First-principles data

| compound | symmetry | system | theory | remark | result |
|---|---|---|---|---|---|
| the aqueous cleavage of the Si-Sb bond of SiF3-SbH2 (a cluster model of antimony-doped silicon) by HF2⁻ | - | 3 further explicit waters, etchant at 1 mol/L, associative path | ωB97M-V/C-PCM//B3LYP-D4 | this method missed its lab check | effective activation Gibbs energy at 25 °C (maximum rise above the lowest preceding minimum, reactants included) 28.2 kJ/mol; base-10 logarithm of the per-bond Eyring rate in s⁻¹ at 25 °C and an etchant concentration of 1 mol L⁻¹ 7.8 |
| magnesium aluminum oxide spinel | Fd-3m, #227 | phosphorus incorporated on the magnesium sublattice | r2SCAN with HSE06 band edges | an unsure finite-size correction; the host's gap may be too narrow | (3+/+) defect level above the top of the valence band 4.45 eV; (3+/+) defect level below the bottom of the conduction band 2.73 eV |
| CH3CH2CH2CH2 adsorbate on Al/Cu-terminated θ-phase CuAl2(101) | - | - | RPBE//rev-vdW-DF2 | the same calculation in rev-vdW-DF2 missed its lab check | E_f (vs. CH4(g), H2(g)) 3.16 eV |
| wurtzite gallium(III) nitride | P6_3mc, #186 | iron incorporated on the gallium sublattice neighboring cadmium incorporated on the gallium sublattice, charge -1, spin 5/2, about Cs symmetry, nucleus: Ga with 4 N at 1.90 to 1.96 Å, 3.2 Å from the atom with the most spin, mean of 2 alike | HSE06 | the isotropic part lacks core polarization | principal value of A(⁶⁹Ga) closest to zero 7.23 MHz; gallium-69 hyperfine parameter along the principal axis of second-strongest coupling 7.86 MHz; principal value of A(⁶⁹Ga) with the greatest magnitude 11.7 MHz |
| reaction of [Ge(OH)6]²⁻ with C6H5NO2 in water to give [Ge(C6H4NO2)(OH)5]²⁻ and H2O | - | ligand, in any protonation state: picolinate | ωB97M-V/SMD//B3LYP-D4 with 12 explicit outer waters plus a DLPNO-CCSD(T) correction found without them | not checked against measurements, and ωB97M-V/SMD's mean absolute error on binding constants is 2.5 log units | log K at 25 °C 3.5 |
| Q³ α-cristobalite SiO2(101) surface (4.9 SiOH nm⁻²) | - | band of the Si-O stretch of OH bonded to Hf and Si (mixed with the Hf-O stretch of O bonded to Hf and La; one mode per cell) at the reacting site after the step La-O-H* + HfCl4 → La-O-HfCl3* + HCl (earlier: LaCp3 binds at O-H and loses Cp as CpH, then H2O replaces the grafted group's Cp with OH, releasing CpH (twice)), 1.6 nm² supercell | r2SCAN+rVV10 | such values missed their lab check in r2SCAN+rVV10; the product may have lower forms | ω_harm 832 1/cm |
| intermediate in the aqueous cleavage of the B-O bond of B(OH)2-OSi(OH)3 (a cluster model of borosilicate glass) by F⁻ | - | 4 further explicit waters, etchant at 1 mol/L, associative path; at this point: adduct | ωB97M-V/SMD//B3LYP-D4 | - | Wiberg bond index (WBI) for the B-O bond to the departing group 0.79; IAO charge on the central B atom 0.94 e; IAO partial charge of the leaving oxygen atom -0.92 e; WBI of the newly formed B–F bond 0.69 |
| rutile stannic oxide | - | vacant tin site neighboring antimony incorporated on the tin sublattice, lowest-energy structure taken separately for each charge | r²SCAN | not checked against measurements | P_min (q = -3, E_F at VBM), lowest principal value of the elastic dipole tensor P_ij (P > 0 for expansion) 4.7 eV; elastic dipole tensor, middle principal component, q = -3, E_F at VBM, positive if the defect expands the lattice 8.0 eV; maximum eigenvalue of the elastic dipole tensor P_ij for q = -3 and E_F = E_VBM (positive = expansive) 8.0 eV |